* AlTiSe3 in P21/m: r²SCAN+rVV10 density 4.51 g/cm³, energy above competing phases 8 meV/atom, cohesive energy 4.53 eV/atom, states at Fermi level 0.22 per eV per atom
* MgAlPO in P2: r²SCAN+rVV10 density 2.67 g/cm³, cohesive energy 4.74 eV/atom
* NO₂SiY in Pnma: r²SCAN density 5.66 g/cm³, energy above competing phases 321 meV/atom, cohesive energy 6.41 eV/atom
* CoReTi₂ in Fm3̄m: r²SCAN density 10.03 g/cm³, energy above competing phases 0 meV/atom, cohesive energy 5.85 eV/atom, states at Fermi level 0.29 per eV per atom
* Nb₂SbSi₂Te in P4mm: r²SCAN density 7.25 g/cm³, energy above competing phases 120 meV/atom, cohesive energy 4.91 eV/atom, states at Fermi level 0.35 per eV per atom
* B₂La₃ in P4/mbm: r²SCAN density 5.94 g/cm³, cohesive energy 5.14 eV/atom, states at Fermi level 0.52 per eV per atom
* Gd₂O₅Zn₂ in Pna2₁: r²SCAN density 7.01 g/cm³, energy above competing phases 90 meV/atom, cohesive energy 5.50 eV/atom
* FeF3 in P4332: r²SCAN+U density 3.13 g/cm³, energy above competing phases 90 meV/atom; vs expt.: FeF3 (R-3c): density = 3.52 g/cm³ (293 K)
* BiScTe₃ in Pnma: r²SCAN+rVV10 density 6.42 g/cm³, energy above competing phases 34 meV/atom, cohesive energy 3.68 eV/atom
* As₂NiS₄ in Pnma: r²SCAN+rVV10 density 3.88 g/cm³, energy above competing phases 41 meV/atom, cohesive energy 3.58 eV/atom
* CsHg₂O₂ in P1̄: SCAN density 6.99 g/cm³
* GaSbSe₅Sn in Pnma: r²SCAN+rVV10 density 5.49 g/cm³, energy above competing phases 17 meV/atom, cohesive energy 3.31 eV/atom
* CuPdTe₃ in P3̄m1: r²SCAN+rVV10 density 7.57 g/cm³, energy above competing phases 11 meV/atom, cohesive energy 3.44 eV/atom, states at Fermi level 0.52 per eV per atom
* AlH₄NNa₄ in Cmc2₁: r²SCAN+rVV10 density 1.74 g/cm³, cohesive energy 2.75 eV/atom
* F₇FeV in Imma: r²SCAN+U density 3.10 g/cm³
* F₇TaTi in C222₁: r²SCAN+U+rVV10 density 4.96 g/cm³, energy above competing phases 66 meV/atom
* AuCuSe in P2₁, no spin: r²SCAN+rVV10 density 9.32 g/cm³, cohesive energy 3.59 eV/atom, states at Fermi level 0.01 per eV per atom
* O₄PtSi in P1̄: r²SCAN density 6.41 g/cm³, energy above competing phases 86 meV/atom, cohesive energy 5.36 eV/atom
* Ca3CTe in Pm-3m: r²SCAN+rVV10 density 3.47 g/cm³, cohesive energy 4.08 eV/atom, states at Fermi level 0.111 per eV per atom
* Sb2O3F4 in C2/c: r²SCAN density 5.13 g/cm³, energy above competing phases 6 meV/atom, cohesive energy 3.85 eV/atom
* As₂Cd₄FI in I4̄2m: r²SCAN+rVV10 density 5.76 g/cm³, energy above competing phases 111 meV/atom, cohesive energy 2.32 eV/atom
* Fe₂Ga₂Ge₃ in P4̄m2: r²SCAN density 6.24 g/cm³, energy above competing phases 80 meV/atom, cohesive energy 3.79 eV/atom, states at Fermi level 0.29 per eV per atom
* LuNi₇O₁₂ in Im3̄: r²SCAN density 7.12 g/cm³, cohesive energy 4.92 eV/atom, states at Fermi level 0.19 per eV per atom
* CdTe in P6422: r²SCAN+rVV10 density 6.47 g/cm³, cohesive energy 2.36 eV/atom; vs expt.: CdTe (F-43m): cohesive energy = 2.08 eV per atom (four-coordinate structure); CdTe (phase not stated): density = 5.87 g/cm³ (4 K)
* CIn in Pma2: r²SCAN+rVV10 density 6.03 g/cm³, energy above competing phases 15 meV/atom, cohesive energy 5.16 eV/atom, states at Fermi level 0.22 per eV per atom
* GdO₆Sc₃ in Ia3̄: r²SCAN density 5.03 g/cm³, energy above competing phases 53 meV/atom, cohesive energy 7.09 eV/atom
* CoNiV₆ in Pm3̄: r²SCAN density 7.11 g/cm³, energy above competing phases 3 meV/atom, cohesive energy 4.84 eV/atom, states at Fermi level 0.98 per eV per atom
* Cr₃NbSi₃Ti₂ in Amm2: r²SCAN density 5.51 g/cm³, energy above competing phases 17 meV/atom, cohesive energy 5.00 eV/atom, states at Fermi level 0.36 per eV per atom
* ordered Zr₁.₅Ti₀.₅O₃ in R3: r²SCAN density 5.62 g/cm³, energy above competing phases 232 meV/atom, cohesive energy 7.04 eV/atom, states at Fermi level 0.20 per eV per atom
* Co₂InTi in P6₃/mmc: r²SCAN density 7.95 g/cm³, energy above competing phases 107 meV/atom, cohesive energy 4.29 eV/atom, states at Fermi level 0.60 per eV per atom
* Rb4SiCl3 in I-43m: r²SCAN density 2.72 g/cm³, energy above competing phases 25 meV/atom, cohesive energy 3.12 eV/atom
* STeV in C2/m: r²SCAN+rVV10 density 5.35 g/cm³, energy above competing phases 110 meV/atom, cohesive energy 4.28 eV/atom, states at Fermi level 0.45 per eV per atom